Task: estimate the r²SCAN result for a defect pair of Al-site Be and interstitial H in zinc-blende aluminium arsenide (charge state 0) (remark: such values missed their lab check; one k-point can split like atoms by about 0.3 eV).
Answer: As 3d initial-state CLS (binding-energy scale, perfect-crystal reference) of one atom at a distance of 2.4 Å from the defect centre 0.64 eV and initial-state chemical shift of the As 3d binding energy with respect to the defect-free host, averaged over 3 atoms located 2.5 Å from the center of the defect -0.15 eV